First-principles data

formula; symmetry; case; method; remark; total magnetic moment per atom [μB per atom]; experiment
MnZnO3; #155; -1.5% biaxial strain in the (0001) plane; DFT (LDA); -; 0.00; -
CrZrCN; R3m; -; r2SCAN+rVV10; not the ground state; 0.68; -
Ba2TiRuO6; #123; -3% biaxial strain in the (001) plane; DFT-PBEsol; -; 0.00; -
double perovskite Ba2CuWO6; -; -; DFT (r2SCAN); -; 0.10; -
Hf2VO6; #164; -; HSE03; -; 0.11; -
MnO2; P42nm; +0.5% uniaxial strain along [110]; DFT-PBE; -; 0.00; -
CrTi6C4Al; #187; +1% biaxial strain in the (0001) plane; DFT-PBE; -; 0.18; -
PtNi3; #166; spins ferromagnetic; DFT-PBEsol; -; 0.57; Ni0.75Pt0.25 (alloy): saturation moment per atom 0.44 μB